Task: estimate the HSE06 result for Ac2Cu2O2SeS (space group Imma).
Answer: avg. distance from Se to its 4 NNs 2.554 Å

Q: What does r²SCAN give for monoclinic Hg6SeSTe4 (space group Cm)?
A: The avg. distance from Se to its 4 NNs is 2.705 Å and the avg. distance from S to its 4 NNs is 2.605 Å.

Q: What does HSE06 give for monoclinic ordered Zn0.5Cd0.25Hg0.25Te0.5Se0.5 (space group C2)?
A: The avg. distance from Se to its 4 NNs is 2.587 Å and the avg. distance from Te to its 4 NNs is 2.739 Å.

Task: estimate the r²SCAN result for Cd4SeS2Te (space group Cm).
Answer: avg. distance from Se to its 4 NNs 2.666 Å and avg. distance from S to its 4 NNs 2.580 Å

Task: estimate the HSE06 result for triclinic BeAg2SiTeSe3 (space group P1).
Answer: avg. distance from Se to its 4 NNs 2.478 Å

Q: What does r²SCAN give for monoclinic Ca2WSeO8 (space group P2/c)?
A: The avg. distance from Se to its 4 NNs is 1.661 Å.

Q: What does r2SCAN+rVV10 give for W3SeS (space group Cmcm)?
A: The avg. distance from Se to its 4 NNs is 2.626 Å.

Q: What does HSE06 give for triclinic Cd8O2Se5S (space group P1)?
A: The avg. distance from Se to its 4 NNs is 2.661 Å.